{"formula": "RuI_ads → Ru_ads + I_ads on the (0001) surface of ruthenium", "xc": "harmonic transition-state theory on RPBE//rev-vdW-DF2", "remark": "a pose with a barely broken bond is lower; an earlier saddle may be higher", "log10(kf/s⁻¹) at 200 °C": 11.6, "log10(kf/s⁻¹) at 300 °C": 11.7, "log10(kf/s⁻¹) at 400 °C": 11.8}